{"formula": "amorphous In-Ga oxide (In:Ga = 1:5)", "case": "O atom (neighbours Ga at 1.78 Å (which has 5 O), Ga at 1.78 Å (4 O); 3.88 Å from the defect) at an O vacancy (charge 0; the missing O was bonded to 2 In and 2 Ga; nearest metals Ga at 1.0 Å, Ga at 2.2 Å, In at 2.2 Å, In at 2.8 Å and Ga at 3.2 Å)", "xc": "LAK with a full core hole on r2SCAN geometries", "remark": "such values missed their lab check; a learned potential made the glass", "shift of the onset of the O K-edge absorption (relative to the same atom without the defect) [eV]": -1.23, "shift of the centroid of the O K-edge absorption (relative to the same atom without the defect) [eV]": -0.26}